DFT results

Formula, Space group, Functional, Electronic density of states near the Fermi level (within about 0.2 eV) [states/eV per atom], Mean magnitude of the group velocity on the Fermi surface [10⁵ m/s]
MoTi, Pm3̄m, GGA-PBE, 1.804, 4.031